Q: What does r2SCAN+rVV10 give for IrSr3 (Pnma, No. 62)?
A: The crystal density is 5.43 g/cm³, the energy above the convex hull of competing phases is 43 meV atom⁻¹, the cohesion energy is 3.49 eV atom⁻¹ and the Fermi-level density of states is 0.54 per eV per atom.

Task: estimate the r2SCAN+D4 result for ordered HfSe1.5S1.5 (Pm, No. 6).
Answer: crystal density 6.31 g/cm³ and energy above the convex hull of competing phases 67 meV atom⁻¹